First-principles data

crystal; system; method; remark; log10 of the net rate per site in s⁻¹, ignoring competing reactions (150 °C); log10 of the net rate per site in s⁻¹, ignoring competing reactions (250 °C); log10 of the net rate per site in s⁻¹, ignoring competing reactions (350 °C)
amorphous SiO2 surface bearing 4.1 OH groups per nm²; "reaction [C11H19O2]* + Mo(CO)6 → [C11H19O2]Mo(CO)5* + CO at a full inhibitor layer of 2,2,6,6-tetramethyl-3,5-heptanedione (enol) (bound by Hthd + OH* → C11H19O2* + H2O; 1.4 per nm²), 1.45 nm² supercell, gas pressure 10 Pa"; transition-state theory on optB88-vdW//r2SCAN+rVV10; "not checked against measurements; an unconfirmed saddle; one patch of a glass that a learned potential made; the reference layer relaxed to a lower form; the slab has a lower form; with estimated vibrations"; -16.7; -13.6; -11.4